Calculated properties

r2SCAN+rVV10 with HSE06 band edges predicts that orthorhombic SrCaSi(100) on top of orthorhombic ScAlO3(110) has a valence band lineup (SrCaSi measured from ScAlO3) of 3.58 eV and a conduction band lineup (SrCaSi measured from ScAlO3) of -2.12 eV.